* clean copper (111) surface, reaction HfCp(NMe2)3 → C11H22HfN3* + H* (by C-H scission; HfCp(NMe2)3 = (cyclopentadienyl)tris(dimethylamido)hafnium) at a full inhibitor layer of pyridine (bound by pyridine → C5H4N* + ½ H2; 4.7 per nm²), supercell area of 1.48 nm²: r²SCAN+rVV10 (remark: the inhibitors move aside, over an unknown barrier) Bader charge of the reacting Cu atom at the transition state 0.09 e, Bader charge of the reacting C atom at the transition state 0.48 e, Bader charge of the reacting H atom at the transition state -0.21 e